[PET-OMat-S (machine-learned potential)] Mg4S2SeTe (space group Cmmm), neutral S vacancy, 32-atom cell, from the pure elements: formation enthalpy = 3.99 eV
[PET-MAD-S 1.6 (machine-learned potential)] ScNbC2 (space group R-3m), neutral Nb vacancy, under -0.5% of biaxial strain in the (0001) plane ({111} on the underlying cubic axes), 28-atom cell, from the pure elements: formation enthalpy = 9.22 eV